According to r2SCAN+rVV10, a neutral missing S atom (next to 3 W) in trigonal MoWS2Te2 [No. 156] (24-atom supercell, referenced to the pure elements) (remark: doubtful: it includes the strain energy of another functional's geometry) has a formation enthalpy of 3.82 eV.